Bi2Sb4Te9 (P3m1), neutral Sb vacancy (site 4 of 4), 45-atom cell / r2SCAN+D3(BJ) / average outward relaxation of the first-neighbor shell around the defect: -0.005 Å / largest displacement of a host atom: 0.140 Å
Al2 In2 N1 P3 (P3m1), neutral point defect $\mathrm{V_{N}}$, cell size N$_{atoms}$ = 32 / DFT-r2SCAN / average outward relaxation of the first-neighbor shell around the defect: -0.032 Å / largest displacement of a host atom: 0.479 Å
Ge4 Ni5 Pd1 Pt1 (P3m1), neutral point defect $\mathrm{Pt_{Ge}}$ (7-fold site), cell size N$_{atoms}$ = 33 / DFT-r2SCAN / average outward relaxation of the first-neighbor shell around the defect: 0.141 Å / largest displacement of a host atom: 0.262 Å
Sb2 Se5 Sn1 (P1), neutral point defect $\mathrm{V_{Se}}$ (site 2 of 5), cell size N$_{atoms}$ = 32 / r2SCAN+D3(BJ) / average outward relaxation of the first-neighbor shell around the defect: -0.370 Å / largest displacement of a host atom: 0.709 Å
Nb2 Ta1 W5 (I4/mmm), neutral point defect $\mathrm{V_{W}}$ (next to 4 Nb, 2 Ta and 2 W), cell size N$_{atoms}$ = 32 / DFT-r2SCAN / average outward relaxation of the first-neighbor shell around the defect: -0.037 Å / largest displacement of a host atom: 0.086 Å
Ag1 Ca2 O6 Te1 (P1), neutral point defect $\mathrm{V_{O}}$ (site 2 of 6), cell size N$_{atoms}$ = 30 / DFT-PBEsol / average outward relaxation of the first-neighbor shell around the defect: -0.006 Å / largest displacement of a host atom: 1.881 Å
HfPt6Ga (P4/mmm), neutral Hf vacancy, 32-atom cell / DFT-r2SCAN / average outward relaxation of the first-neighbor shell around the defect: -0.022 Å / largest displacement of a host atom: 0.061 Å
Ca1 Mg5 Sc4 (P4/mmm), neutral point defect $\mathrm{Sc_{Mg}}$ (site 1 of 3), cell size N$_{atoms}$ = 40 / DFT-r2SCAN / average outward relaxation of the first-neighbor shell around the defect: 0.006 Å / largest displacement of a host atom: 0.023 Å